First-principles data

reduced-density amorphous InGaZnO₄ (ρ = 4.75 g cm⁻³), 96 O atoms, defect-free, quenched sample 6 by r2SCAN with semicore states (remark: such values missed their lab check; a learned potential made the glass) → average magnitude of the ¹⁷O quadrupole coupling constant C_Q over all O atoms 4.31 MHz, mean absolute ¹⁷O C_Q of the 70 OM3 sites (M = metal) 4.96 MHz, mean absolute ¹⁷O C_Q of the 26 OM4 sites (M = metal) 2.57 MHz